First-principles data

Crystal & Space group & System & Method & Density of states within about 0.2 eV of the Fermi energy [states/eV per atom] \\
\hline
TaW$_{3}$ & Immm & (010) surface, 4.5 Å thick & PBEsol & 1.202 \\